DFT results

According to DFT (r2SCAN), Ca2Pd2Bi(120) (space group Fdd2) has a surface formation energy of 0.7 J m⁻². At the DFT (r2SCAN) level, potassium tetraperoxotantalate(001) (space group I-42m) shows a surface formation energy of 0.4 J m⁻². At the DFT (r2SCAN) level, FeTi3S6(10-10) (space group P-31c) shows a surface formation energy of 0.6 J m⁻². At the DFT (r2SCAN) level, the (201) surface of V6AlGe (space group Pm-3) shows a surface formation energy of 2.3 J m⁻². According to r²SCAN+U, the (11-23) surface of Mn3TeO6 (space group R-3) (remark: may be polar) has a surface formation energy of 0.9 J m⁻². According to DFT (r2SCAN), the (100) surface of RbNa2NbO4 (space group I-42m) has a surface formation energy of 0.6 J m⁻². According to DFT (r2SCAN), SrGa2B2O7(112) (space group Cmcm) has a surface formation energy of 1.0 J m⁻². According to DFT (r2SCAN), CaMn2Bi2(10-11) (space group P-3m1) has a surface formation energy of 0.4 J m⁻². At the DFT (r2SCAN) level, chalcopyrite-type LiPN2(001) (remark: may be polar) shows a surface formation energy of 2.6 J m⁻². According to DFT (r2SCAN), the (103) surface of Sc2ZrN3 (space group Immm) has a surface formation energy of 1.5 J m⁻². According to DFT (r2SCAN), Na4GaAl2Si3O12Br(100) (space group Cc) (remark: perhaps lowered by a distortion) has a surface formation energy of 1.1 J m⁻². According to DFT (r2SCAN), Sc2V3O8(001) (space group C2) has a surface formation energy of 1.0 J m⁻². At the DFT (r2SCAN) level, the (103) surface of BaAgIn2Sn (space group I4mm) shows a surface formation energy of 0.7 J m⁻². At the DFT (r2SCAN) level, Ba7SrTi8O24(110) (space group I4mm) shows a surface formation energy of 1.3 J m⁻². According to DFT (r2SCAN), Nb5W3(0001) (space group R-3m) has a surface formation energy of 2.7 J m⁻². At the DFT (r2SCAN) level, GaAl2P3(11-22) (space group P3m1) shows a surface formation energy of 1.2 J m⁻². According to DFT (r2SCAN), the (213) surface of Ca2LaCuF8 (space group I4/mmm) has a surface formation energy of 0.5 J m⁻². At the r²SCAN+rVV10 level, the (01-18) surface of CdGaPS (space group R3m) shows a surface formation energy of 0.8 J m⁻². According to DFT (r2SCAN), the (110) facet of MnO(SeO4) (space group C2/c) has a surface formation energy of 0.5 J m⁻². At the DFT (r2SCAN) level, silver pyrosilicate(11-1) (space group P2/c) shows a surface formation energy of 0.6 J m⁻². At the DFT (r2SCAN) level, Ti4TaOs(201) (space group C2/m) shows a surface formation energy of 2.4 J m⁻². At the DFT (r2SCAN) level, the (110) surface of MgBeS2 (space group I-42d) shows a surface formation energy of 0.6 J m⁻². At the DFT (r2SCAN) level, the (101) surface of BeZnSi2As4 (space group I-4) shows a surface formation energy of 1.0 J m⁻². According to DFT (r2SCAN), YTiO3F(201) (space group C2/m) has a surface formation energy of 0.8 J m⁻². According to DFT (LDA), NiInSb(210) (space group F-43m) (NSP calculation) has a surface formation energy of 0.9 J m⁻². At the DFT (r2SCAN) level, La2MgNi9(01-15) (space group R3m) shows a surface formation energy of 1.6 J m⁻². At the DFT (r2SCAN) level, InAlP2(100) (space group P-4m2) shows a surface formation energy of 0.9 J m⁻². According to DFT (r2SCAN), tetragonal ruthenium sesquisilicide(112) (space group P-4c2) has a surface formation energy of 2.1 J m⁻². According to DFT (r2SCAN), sodium tetrasulfide(100) (space group I-42d) (remark: perhaps lowered by a distortion) has a surface formation energy of 0.3 J m⁻². At the DFT (r2SCAN) level, CaPtZn2(041) (space group Cmcm) shows a surface formation energy of 0.9 J m⁻². According to r²SCAN+rVV10, AgHg2InSe4(31-3) (space group Cm) has a surface formation energy of 0.3 J m⁻². According to DFT (r2SCAN), AgSnON(120) (space group Pmc21) (remark: may be polar) has a surface formation energy of 0.6 J m⁻².